1. monoclinic ZrMoRu<sub>2</sub>As<sub>2</sub> (zirconium molybdenum ruthenium arsenide) in P2<sub>1</sub>/m: r2SCAN (remark: the magnetic order is undecided) magnetization M 0.0 μ_B/atom
2. rhombohedral AgCoS<sub>2</sub> (silver cobalt sulfide) in R3m: r2SCAN+rVV10 magnetization M 0.0 μ_B/atom
3. trigonal Cs<sub>6</sub>PdS<sub>2</sub> (cesium palladium sulfide) in P-31m: r2SCAN+rVV10 magnetization M 0.0 μ_B/atom
4. LaIrSn in P-62m: PBE magnetization M 0.0 μ_B/atom
5. rhombohedral NaYS<sub>2</sub> (sodium yttrium sulfide) in R-3m: r2SCAN+rVV10 magnetization M 0.0 μ_B/atom
6. NaCl-type CeP: r2SCAN+rVV10 magnetization M 0.4 μ_B/atom
7. orthorhombic ordered Sr<sub>0.5</sub>Ca<sub>0.5</sub>TiO<sub>3</sub> in Pmn2<sub>1</sub>: r2SCAN magnetization M 0.0 μ_B/atom
8. monoclinic NbVO<sub>4</sub>F<sub>2</sub> in P2<sub>1</sub>: r2SCAN magnetization M 0.0 μ_B/atom
9. tetragonal Sc<sub>2</sub>BC<sub>2</sub> in I4/mmm: r2SCAN magnetization M 0.0 μ_B/atom
10. Sr2NiO3 in Immm: r2SCAN+U magnetization M 0.0 μ_B/atom
11. tetragonal Ba<sub>3</sub>Nb<sub>8</sub>O<sub>13</sub> (barium niobium oxide) in I4/mmm: r2SCAN+rVV10 magnetization M 0.0 μ_B/atom
12. NpPd2Ge2 in I4/mmm: r2SCAN magnetization M 0.0 μ_B/atom
13. orthorhombic NaB<sub>2</sub>O<sub>2</sub>N in Fmm2: r2SCAN+rVV10 magnetization M 0.0 μ_B/atom
14. LuSF in R-3m: r2SCAN magnetization M 0.0 μ_B/atom
15. rhombohedral NiCu<sub>2</sub>Al<sub>4</sub> intermetallic in R-3m: r2SCAN magnetization M 0.0 μ_B/atom
16. tetragonal BaZnSbF in P4/nmm: r2SCAN+rVV10 magnetization M 0.0 μ_B/atom
17. CsCl-type TlCl: r2SCAN+rVV10 magnetization M 0.0 μ_B/atom
18. TbCo2Ge2 in I4/mmm: LDA (remark: 4f moments left out) magnetization M 0.0 μ_B/atom
19. CdIn2Te2O10 in P42/mnm: HSE06+D3 magnetization M 0.0 μ_B/atom
20. BaPt2Al2 in P4/nmm: r2SCAN magnetization M 0.0 μ_B/atom
21. tetragonal HgBeGeS<sub>4</sub> in I-4: r2SCAN magnetization M 0.0 μ_B/atom
22. orthorhombic BaYb<sub>4</sub>Si<sub>5</sub> (barium ytterbium silicide) in Cmcm: r2SCAN+rVV10 magnetization M 0.0 μ_B/atom
23. hexagonal GdPd<sub>2</sub>Al<sub>3</sub> intermetallic in P6/mmm: r2SCAN (remark: the magnetic order is undecided) magnetization M 0.0 μ_B/atom
24. BaCu3Zn2 in P6/mmm: r2SCAN magnetization M 0.0 μ_B/atom